Task: estimate the GGA-PBEsol result for Ag$_2$TaNbO$_6$ [#146] (-3% biaxial strain in the (0001) plane).
Answer: cell volume per atom 11.7 Å³/atom

Q: What does PBE+D3(BJ) give for beta-gallium telluride?
A: The mean density of states in a window of roughly ±0.2 eV centred on E$_F$ is 0.019 states/eV per atom.

Task: estimate the GGA-PBEsol result for PdCrO$_2$ [#12] (+2% biaxial strain in the (001) plane).
Answer: cell volume per atom 11.1 Å³/atom

Q: What does GGA-PBE give for Ni$_2$Cu$_3$ [#12] (+2% biaxial strain in the (001) plane, other dimensions held)?
A: The E$_{strain}$ is 9.401 meV per atom and the average in-plane normal stress (+ tensile, − compressive) is 6.658 GPa.

Task: estimate the SevenNet-0 (machine-learned potential) result for RuPd [#123] (remark: doubtful: it relaxed to a cell whose proportions differ from the given one's by over 8%).
Answer: ΔE$_f$ 0.24 eV atom⁻¹

Task: estimate the SCAN result for an isolated sheet of HfPtS$_2$Se$_2$ (+1.6% biaxial strain in its plane).
Answer: hole effective mass (harmonic mean over directions) 0.375 m_e, E$_{strain}$ 4.650 meV per atom and average in-plane stress (tensile positive) 1.287 N/m

Task: estimate the PET-OMAD-S (machine-learned potential) result for In$_2$Ga$_2$Sb$_3$P [#160] (+3% uniaxial strain along [11-20]).
Answer: E$_{strain}$ 4.930 meV per atom and applied uniaxial stress (σ > 0 for tension) 1.776 GPa

Q: What does GGA-PBE give for Ge5SiN8 [F-43m]?
A: The bulk modulus B is 228 GPa.

Task: estimate the r²SCAN result for HfTiN$_2$ [#123].
Answer: cell volume per atom 10.6 Å³/atom

Task: estimate the LDA result for InGa$_2$AlAs$_4$ [#8].
Answer: ΔE$_f$ -0.30 eV atom⁻¹

Q: What does GGA-PBEsol give for Y$_2$InP$_3$ [#187]?
A: The cell volume per atom is 22.0 Å³/atom.

Q: What does PBEsol+D3(BJ) give for matlockite-type BaFI [#129] (+1.6% uniaxial strain along [100]) (remark: doubtful)?
A: The hole effective mass (harmonic mean over directions) is 0.883 m_e.